* Ca4P2O (space group I4/mmm, no. 139), +3.38% [001]/[110] shear strain: HSE06@PBE computed direct band gap 2.477 eV
* Ti2CaPbO6 (space group I-42m, no. 121): PBE0 computed direct band gap 3.968 eV
* Ga2YLaO6 (space group R32, no. 155), with the lattice vectors of LaYAl2O6: DFT-PBE computed direct band gap 4.633 eV
* Sn3HfO6 (space group P4/mmm, no. 123): HSE06@PBE computed direct band gap 2.833 eV